Calculated properties

At the RPBE on r2SCAN geometries level, Ti substituting for Al in NbAl3 (I4/mmm) (most stable of the symmetry-inequivalent sites, chemical-potential limits from the pure elements or the onset of spontaneous vacancies, other compounds neglected) (remark: not checked against measurements) shows a solution energy (Nb-rich, Ti from bulk Ti) of -0.06 eV and a solution energy (Al-rich, Ti from bulk Ti) of 0.49 eV.
At the DD-PBE0 on HSE06 geometries level, the Hf–Ge complex (Hf_Si–Ge_Si) in α-quartz SiO2 (charge -1, spin 1/2, about C1 symmetry, nucleus: Ge with 4 O at 1.79 to 1.96 Å, part of the defect and with the most spin) (remark: a lower, rearranged state exists; the isotropic part lacks core polarization) shows an isotropic ⁷³Ge hyperfine coupling a of -808 MHz and an axial ⁷³Ge hyperfine coupling b (A∥ = a + 2b) of -18.1 MHz.